Simulation summary

Task: estimate the LC-ωPBE-D3(BJ)/SMD//B3LYP-D4 result for HF-induced Ge-Ge bond breaking in GeH2(GeH3)-GeH3 (a germanium cluster model) in water (explicit solvation by 2 extra waters, 1 molar etchant, direct channel, not via an adduct) (remark: this method missed its lab check; the change with temperature is unreliable; ωB97M-V's barriers for Ge and SiGe are far above those from measured etch rates).
Answer: log10 of the reaction rate per bond in 1/s from the Eyring equation at 80 °C with 1 M etchant -15.7

Q: What does PBE0-D3(BJ)/SMD//B3LYP-D4 give for water-induced In–As bond scission in aqueous In(OH)2(H2O)-AsH2 (a molecular model of InAs) (+4 explicit H2O, pure H2O, hydrolysis) (remark: this method missed its lab check; the change with temperature is unreliable; the metal has fewer neighbors than in many solids, so may react far more easily than its film; the metal may hold too few waters; ωB97M-V's barriers on metals are below measured ones)?
A: The log10(k_Eyring/s⁻¹) per bond at 80 °C in pure water is -1.0 and the log10(k_Eyring/s⁻¹) per bond at 160 °C in pure water is 0.5.

Q: What does r2SCAN-D4/SMD//B3LYP-D4 give for the aqueous cleavage of the Si-O bond of Si(OSiH3)3-OH (a cluster model of SiO2) by water (helped by HF) (3 further explicit waters, etchant at 1 mol/L, associative path) (remark: this method missed its lab check; the change with temperature is unreliable)?
A: The log10 of the reaction rate per bond in 1/s from the Eyring equation at 80 °C with 1 M etchant is 0.5.

Task: estimate the r2SCAN-D4/SMD//B3LYP-D4 result for the aqueous cleavage of the Si-C bond of SiF3-CH2CH2SiH3 (a cluster model of SiC or SiCO) by HF (3 further explicit waters, etchant at 1 mol/L, associative path) (remark: this method missed its lab check; the change with temperature is unreliable).
Answer: log10 of the reaction rate per bond in 1/s from the Eyring equation at 80 °C with 1 M etchant -6.2

Q: What does ωB97M-V/C-PCM//B3LYP-D4 give for solution-phase (water) hydrolytic cleavage of Ge-H in cluster GeH(SiH3)2-H representing SiGe, under acid with H3O⁺ (explicit solvation by 3 extra waters, 1 molar etchant, direct channel, not via an adduct) (remark: this method missed its lab check; the change with temperature is unreliable; ωB97M-V's barriers for Ge and SiGe are far above those from measured etch rates)?
A: The log10 of the reaction rate per bond in 1/s from the Eyring equation at 80 °C with 1 M etchant is -10.6 and the log10 of the reaction rate per bond in 1/s from the Eyring equation at 160 °C with 1 M etchant is -7.9.

Task: estimate the LC-ωPBE-D3(BJ)/SMD//B3LYP-D4 result for the aqueous cleavage of the Y-O bond of Y(OH)2(H2O)-OY(OH)2(H2O) (a cluster model of Y2O3) by H3PO4 (3 further explicit waters, etchant at 1 mol/L, a path on which the metal first binds the new group) (remark: this method missed its lab check; the change with temperature is unreliable; the metal has fewer neighbors than in many solids, so may react far more easily than its film; the metal may hold too few waters; ωB97M-V's barriers on metals are below measured ones; forms with a further bridge, which can be much lower, were left out).
Answer: log10 of the reaction rate per bond in 1/s from the Eyring equation at 80 °C with 1 M etchant 5.3

Task: estimate the LC-ωPBE-D3(BJ)/SMD//B3LYP-D4 result for Si–H bond scission by HF(aq) in the Si(SiH3)3–H cluster model of Si (+1 explicit H2O, [etchant] = 1 M, direct attack, no adduct formed) (remark: this method missed its lab check; the change with temperature is unreliable).
Answer: log10 of the reaction rate per bond in 1/s from the Eyring equation at 80 °C with 1 M etchant -12.4

Q: What does ωB97M-V/C-PCM//B3LYP-D4 give for aqueous-phase rupture of the Si–O linkage by the OH⁻ ion in a silylated oxide or low-permittivity film modeled as the cluster Si(OH)3-OSi(CH3)3 (3 additional explicit H₂O, etchant at 1 mol L⁻¹, associative reaction path) (remark: this method missed its lab check; the change with temperature is unreliable)?
A: The log10 of the reaction rate per bond in 1/s from the Eyring equation at 80 °C with 1 M etchant is 5.1.

Task: estimate the r2SCAN-D4/SMD//B3LYP-D4 result for OH⁻ attack on Si(SiH3)3–Br (molecular model of silicon after a halogen etch) in water with rupture of the Si–Br bond (explicit solvation by 2 extra waters, 1 molar etchant, direct channel, not via an adduct) (remark: this method missed its lab check; the change with temperature is unreliable; rough, as its top isn't a saddle).
Answer: log10 of the reaction rate per bond in 1/s from the Eyring equation at 80 °C with 1 M etchant 6.5

Task: estimate the ωB97M-V/C-PCM//B3LYP-D4 result for the breaking of the Si-O bond in a cluster model of SiO2, Si(OSiH3)2F-OSiH3, on reaction with F⁻ in the aqueous phase (3 additional explicit H₂O, etchant at 1 mol L⁻¹, associative reaction path) (remark: this method missed its lab check; rough, as its top isn't a saddle).
Answer: log10 of the reaction rate per bond in 1/s from the Eyring equation at 25 °C with 1 M etchant -0.3

Q: What does r2SCAN-D4/SMD//B3LYP-D4 give for the aqueous cleavage of the Si-Si bond of SiH(OH)2-SiH3 (a cluster model of silicon) by acid hydrolysis with H3O⁺ (3 further explicit waters, etchant at 1 mol/L, direct path with no adduct) (remark: this method missed its lab check; the change with temperature is unreliable; probably too high, as the hydronium must stay beside the bond)?
A: The log10 of the reaction rate per bond in 1/s from the Eyring equation at 80 °C with 1 M etchant is -8.9 and the log10 of the reaction rate per bond in 1/s from the Eyring equation at 160 °C with 1 M etchant is -6.7.

Task: estimate the PBE0-D3(BJ)/SMD//B3LYP-D4 result for Si-C bond rupture in the SiF3-C2H5 model cluster by F⁻(aq), representing a pristine or plasma-processed low-k film (3 additional explicit H₂O, etchant at 1 mol L⁻¹, associative reaction path) (remark: this method missed its lab check; the change with temperature is unreliable).
Answer: log10 of the reaction rate per bond in 1/s from the Eyring equation at 80 °C with 1 M etchant -7.6

Q: What does LC-ωPBE-D3(BJ)/SMD//B3LYP-D4 give for the aqueous cleavage of the Ti-N bond of Ti(OH)3-NHTi(OH)3 (a cluster model of the oxidised surface of a nitride of Ti) by HF2⁻ with NH4⁺ (1 M pre-complexed etchant, +3 explicit H2O, new metal-ligand bond forms first) (remark: this method missed its lab check; the change with temperature is unreliable; rough, as its top isn't a saddle; the metal has fewer neighbors than in many solids, so may react far more easily than its film; the metal may hold too few waters; ωB97M-V's barriers on metals are below measured ones; forms with a further bridge, which can be much lower, were left out)?
A: The log10 of the reaction rate per bond in 1/s from the Eyring equation at 80 °C with the preassociated etchant complex at 1 M is 8.5.

Q: What does ωB97M-V/C-PCM//B3LYP-D4 give for the breaking of the Si-O bond in a cluster model of SiO2, SiF3-OSiH3, on reaction with F⁻ in the aqueous phase (3 additional explicit H₂O, etchant at 1 mol L⁻¹, associative reaction path) (remark: this method missed its lab check; the change with temperature is unreliable)?
A: The log10 of the reaction rate per bond in 1/s from the Eyring equation at 80 °C with 1 M etchant is 6.1.

Task: estimate the LC-ωPBE-D3(BJ)/SMD//B3LYP-D4 result for the aqueous cleavage of the W-O bond of WO2(OH)-OWO2OH (a cluster model of WO3) by HF (3 further explicit waters, etchant at 1 mol/L, a path on which the metal first binds the new group) (remark: this method missed its lab check; the change with temperature is unreliable; the metal has fewer neighbors than in many solids, so may react far more easily than its film; the metal may hold too few waters; ωB97M-V's barriers on metals are below measured ones; forms with a further bridge, which can be much lower, were left out).
Answer: log10 of the reaction rate per bond in 1/s from the Eyring equation at 80 °C with 1 M etchant 5.1

Task: estimate the ωB97M-V/C-PCM//B3LYP-D4 result for the aqueous cleavage of the Si-O bond of Si(CH3)(OH)2-OSiH3 (a cluster model of a low-k organosilicate) by F⁻ (2 further explicit waters, etchant at 1 mol/L, associative path) (remark: this method missed its lab check; the change with temperature is unreliable).
Answer: log10 of the reaction rate per bond in 1/s from the Eyring equation at 80 °C with 1 M etchant 4.3

Q: What does r2SCAN-D4/SMD//B3LYP-D4 give for the aqueous cleavage of the Si-O bond of Si(OSiH3)(OH)2-OSiH3 (a cluster model of SiO2) by H3PO4 (6 further explicit waters, etchant at 1 mol/L, associative path) (remark: this method missed its lab check; the change with temperature is unreliable)?
A: The log10 of the reaction rate per bond in 1/s from the Eyring equation at 80 °C with 1 M etchant is 1.2 and the log10 of the reaction rate per bond in 1/s from the Eyring equation at 160 °C with 1 M etchant is 1.2.

Q: What does ωB97M-V/C-PCM//B3LYP-D4 give for the acid attack by aqueous H3O⁺ that hydrolyzes the Si-O bond of the Si oxynitride model cluster Si(NH2)(OH)2-OSiH3 (3 additional explicit H₂O, etchant at 1 mol L⁻¹, associative reaction path) (remark: this method missed its lab check; the change with temperature is unreliable; probably overstates the barrier, as another protonated group would leave first)?
A: The log10 of the reaction rate per bond in 1/s from the Eyring equation at 160 °C with 1 M etchant is 7.7.

Q: What does LC-ωPBE-D3(BJ)/SMD//B3LYP-D4 give for Zr–O bond cleavage in Zr(OH)F2-OZr(OH)3 (a cluster model of ZrO2) by OH⁻ in aqueous solution (hydrolysis in 1 M etchant with 3 extra explicit solvent waters) (remark: this method missed its lab check; the change with temperature is unreliable; the metal has fewer neighbors than in many solids, so may react far more easily than its film; the metal may hold too few waters; ωB97M-V's barriers on metals are below measured ones; forms with a further bridge, which can be much lower, were left out)?
A: The log10 of the reaction rate per bond in 1/s from the Eyring equation at 80 °C with 1 M etchant is 3.5.

Q: What does DLPNO-CCSD(T)/CBS//B3LYP-D4 plus ωB97M-V/SMD solvation give for the rupture of the Si–N linkage of Si(NH2)2(OH)–NHSiH3 (a molecular model of silicon nitride) on reaction with the F⁻ ion in water (2 additional explicit H₂O, etchant at 1 mol L⁻¹, associative reaction path) (remark: this method missed its lab check; the change with temperature is unreliable; ωB97M-V's Si-N barriers are far below those from measured etch rates)?
A: The log10 of the reaction rate per bond in 1/s from the Eyring equation at 80 °C with 1 M etchant is 1.7.

Task: estimate the PBE0-D3(BJ)/SMD//B3LYP-D4 result for the cleavage of the Si–O bond by H3PO4 in water for the Si(OH)2F-OSi(OH)3 cluster model of SiO2 (6 additional explicit H₂O, etchant at 1 mol L⁻¹, associative reaction path) (remark: this method missed its lab check; the change with temperature is unreliable).
Answer: log10 of the reaction rate per bond in 1/s from the Eyring equation at 80 °C with 1 M etchant 3.0 and log10 of the reaction rate per bond in 1/s from the Eyring equation at 160 °C with 1 M etchant 2.5

Q: What does ωB97M-V/C-PCM//B3LYP-D4 give for the aqueous oxidation of the Si-As bond of SiH2(OH)-AsH2 (a cluster model of arsenic-doped silicon) by peracetic acid with HF (microsolvated by 3 additional waters, 1 M etchant with its components preassociated, oxidation via a stepwise route) (remark: this method missed its lab check; the change with temperature is unreliable)?
A: The log10 of the reaction rate per bond in 1/s from the Eyring equation at 80 °C with the preassociated etchant complex at 1 M is -1.7.

Q: What does LC-ωPBE-D3(BJ)/SMD//B3LYP-D4 give for Ge-H cleavage, GeH2(SiH3)-H cluster for SiGe, HF with H3O⁺, aqueous (direct mechanism with no adduct intermediate, 3 additional explicit waters, preformed etchant complex at 1 mol/L) (remark: this method missed its lab check; the change with temperature is unreliable; ωB97M-V's barriers for Ge and SiGe are far above those from measured etch rates)?
A: The log10 of the reaction rate per bond in 1/s from the Eyring equation at 80 °C with the preassociated etchant complex at 1 M is -8.9.

Q: What does r2SCAN-D4/SMD//B3LYP-D4 give for H3PO4-promoted Si–O bond cleavage by water in the gallium silicate cluster SiF3-OGa(OH)2(H2O) in aqueous solution (3 additional explicit H₂O, etchant at 1 mol L⁻¹, associative reaction path) (remark: this method missed its lab check; the change with temperature is unreliable; the vibrations don't confirm a saddle; the metal has fewer neighbors than in many solids, so may react far more easily than its film; the metal may hold too few waters; forms with a further bridge, which can be much lower, were left out)?
A: The log10 of the reaction rate per bond in 1/s from the Eyring equation at 80 °C with 1 M etchant is 7.5 and the log10 of the reaction rate per bond in 1/s from the Eyring equation at 160 °C with 1 M etchant is 8.6.

Q: What does PBE0-D3(BJ)/SMD//B3LYP-D4 give for the aqueous cleavage of the Si-O bond of Si(CH3)2-O in the ring Si(CH3)2O(SiH2O)3 (a cluster model of a low-k organosilicate) by water (helped by H3PO4) (explicit solvation by 3 extra waters, 1 molar etchant, direct channel, not via an adduct) (remark: this method missed its lab check; the change with temperature is unreliable)?
A: The log10 of the reaction rate per bond in 1/s from the Eyring equation at 80 °C with 1 M etchant is -4.2 and the log10 of the reaction rate per bond in 1/s from the Eyring equation at 160 °C with 1 M etchant is -2.9.

Task: estimate the r2SCAN-D4/SMD//B3LYP-D4 result for the HF2⁻-induced splitting of the Si–N bond of the water-solvated silicon nitride cluster SiF3-NHSiF3 (3 additional explicit H₂O, etchant at 1 mol L⁻¹, associative reaction path) (remark: this method missed its lab check; the change with temperature is unreliable; ωB97M-V's Si-N barriers are far below those from measured etch rates).
Answer: log10 of the reaction rate per bond in 1/s from the Eyring equation at 80 °C with 1 M etchant 7.5

Task: estimate the DLPNO-CCSD(T)/CBS//B3LYP-D4 plus ωB97M-V/SMD solvation result for OH⁻-induced splitting of the Hf–N bond in the oxidized hafnium nitride surface model HfF3-NH2 under aqueous conditions (hydrolysis in 1 M etchant with 3 extra explicit solvent waters) (remark: this method missed its lab check; the change with temperature is unreliable; the metal has fewer neighbors than in many solids, so may react far more easily than its film; the metal may hold too few waters; ωB97M-V's barriers on metals are below measured ones).
Answer: log10 of the reaction rate per bond in 1/s from the Eyring equation at 80 °C with 1 M etchant 4.4

Q: What does LC-ωPBE-D3(BJ)/SMD//B3LYP-D4 give for the aqueous cleavage of the Si-O bond of SiF3-OH by H3PO4 with H3O⁺ (3 further explicit waters, etchant at 1 mol/L, its parts already together, associative path) (remark: this method missed its lab check; the change with temperature is unreliable)?
A: The log10 of the reaction rate per bond in 1/s from the Eyring equation at 80 °C with the preassociated etchant complex at 1 M is 2.3 and the log10 of the reaction rate per bond in 1/s from the Eyring equation at 160 °C with the preassociated etchant complex at 1 M is 2.3.

Q: What does PBE0-D3(BJ)/SMD//B3LYP-D4 give for the aqueous cleavage of the Si-O bond of SiF3-OZr(OH)3 (a cluster model of a silicate of Zr) by HF (3 further explicit waters, etchant at 1 mol/L, associative path) (remark: this method missed its lab check; the change with temperature is unreliable; the metal has fewer neighbors than in many solids, so may react far more easily than its film; the metal may hold too few waters; forms with a further bridge, which can be much lower, were left out)?
A: The log10 of the reaction rate per bond in 1/s from the Eyring equation at 80 °C with 1 M etchant is 6.8.

Q: What does LC-ωPBE-D3(BJ)/SMD//B3LYP-D4 give for H3O⁺-assisted hydrolytic cleavage of the Ge–O linkage of Ge(OH)3-OSiH3 (a molecular model of SiGe oxide) in water (A-type (associative) path, +1 explicit H2O, 1 M etchant) (remark: this method missed its lab check; the change with temperature is unreliable; with so few waters the barrier may be far off)?
A: The log10 of the reaction rate per bond in 1/s from the Eyring equation at 80 °C with 1 M etchant is 1.8 and the log10 of the reaction rate per bond in 1/s from the Eyring equation at 160 °C with 1 M etchant is 2.3.

Q: What does PBE0-D3(BJ)/SMD//B3LYP-D4 give for the aqueous cleavage of the Si-C bond of Si(OH)2-CH2 in the ring Si(OH)2CH2(SiH2CH2) (a cluster model of SiC or SiCO) by HF2⁻ (3 additional explicit H₂O, etchant at 1 mol L⁻¹, associative reaction path) (remark: this method missed its lab check; the change with temperature is unreliable)?
A: The log10 of the reaction rate per bond in 1/s from the Eyring equation at 80 °C with 1 M etchant is -0.6.

Q: What does ωB97M-V/C-PCM//B3LYP-D4 give for the cleavage of the Si–O bond by NH3 in water for the Si(OSiH3)3-OH cluster model of SiO2 (3 additional explicit H₂O, etchant at 1 mol L⁻¹, associative reaction path) (remark: this method missed its lab check; the change with temperature is unreliable)?
A: The log10 of the reaction rate per bond in 1/s from the Eyring equation at 80 °C with 1 M etchant is -10.1.